Calculated properties

hydroxylated monoclinic HfO2(001), with 7.6 bridging OH per nm², Cl atom (in Cl2Hf; bonded to Hf) of the adsorbed product of the step O-H* + O-HfCl3* → (O)2HfCl2* + HCl (earlier: HfCl4 binds at O-H and loses Cl as HCl), coverage 0.95 per nm²; r²SCAN+rVV10 (remark: the product may have lower forms); length of the Cl–Hf bond: 2.36 angstrom; vertical offset Δz from the highest non-H atom of the pre-adsorption surface: 3.1 angstrom